Calculated properties

crystal, symmetry, theory, longitudinal speed of sound in a polycrystal [km/s], transverse speed of sound in a polycrystal [km/s], elastic Debye temperature [K]
Y3LuAg2O4, Amm2, DFT (PBEsol), 4.421, 2.308, 296.7
HgGaAlTe2Se2, C2, DFT (PBEsol), 3.140, 1.770, 191.9
Rh3Cu6InSn2, C2/m, DFT (PBEsol), 5.054, 2.603, 360.1
NaAg3HfSe4, P-43m, PET-OMAD-S (machine-learned potential), 2.760, 1.173, 131.8